Calculated properties

chlorine as an impurity at the asymmetrical 52.2° (3 -4 0)//(2 -11 10) boundary (Σ = 75) in b.c.c. molybdenum, energetically lowest configuration sampled, 2.69 solute atoms per square nanometre by r2SCAN meta-GGA (remark: not checked against measurements; the solute changed the boundary's structure) -> segregation energy from its most stable site in bulk Mo, mean per solute atom (negative if bound) -3.20 eV